compound  space group  functional  result
In3CrF6  Fm-3m  r2SCAN+SOC  magnetic anisotropy constant -0.014 MJ/m³; magnetic anisotropy energy -0.016 meV per magnetic atom
CoMnNi<sub>2</sub>  I4/mmm  r2SCAN+SOC  magnetic anisotropy constant 1.07 MJ/m³; magnetic anisotropy energy 0.076 meV per magnetic atom; magnetic anisotropy field 1.5 T; magnetic hardness parameter 0.66; bound on the energy product 614 kJ/m³
CFeMn<sub>2</sub>  P2<sub>1</sub>/c  r2SCAN+SOC  magnetic anisotropy constant 0.38 MJ/m³; magnetic anisotropy energy 0.032 meV per magnetic atom; magnetic anisotropy field 1.7 T; magnetic hardness parameter 1.21; bound on the energy product 64 kJ/m³
Ni<sub>7</sub>Rh<sub>2</sub>Y<sub>3</sub>  R-3m  r2SCAN+SOC  magnetic anisotropy constant 1.00 MJ/m³; magnetic anisotropy energy 0.14 meV per magnetic atom
As<sub>4</sub>La<sub>2</sub>Ni<sub>3</sub>Ru  P-4m2  r2SCAN+SOC  magnetic anisotropy constant -0.11 MJ/m³; magnetic anisotropy energy -0.058 meV per magnetic atom
AlGeNi<sub>6</sub>  P4/mmm  r2SCAN+SOC  magnetic anisotropy constant 0.063 MJ/m³; magnetic anisotropy energy 0.0057 meV per magnetic atom
FeMo<sub>4</sub>V<sub>5</sub>  P4/mmm  r2SCAN+SOC  magnetic anisotropy constant -0.18 MJ/m³; magnetic anisotropy energy -0.054 meV per magnetic atom
Co<sub>2</sub>FeV  P4/mmm  r2SCAN+SOC  magnetic anisotropy constant 0.62 MJ/m³; magnetic anisotropy energy 0.043 meV per magnetic atom; magnetic anisotropy field 2.1 T; magnetic hardness parameter 1.19; bound on the energy product 108 kJ/m³